At the PBE level, tantalum pentoxide (Ta2O5) (space group Cmmm) (+1.6% strain applied along the [100] axis) (remark: doubtful) shows an electron effective mass of 0.42 mₑ.
At the r2SCAN level, silver bismuthate (AgBiO3) (space group R-3) shows a DOS within ~0.2 eV of E_F of 0.650 states/eV per atom.
At the PBE+D3(BJ) level, ZrPCl (space group P3m1) (-0.8% biaxial strain in the (0001) plane) shows a lattice strain Δd/d_0 of the (0001) planes of 0.347 %.
According to PBE, NaCl-type strontium telluride (ε_biax = +3% in the (001) plane) has an orientationally averaged effective hole mass (harmonic average) of 0.366 mₑ, an E_strain of 15.60 meV per atom and a mean biaxial stress (tension positive) of 2.044 GPa.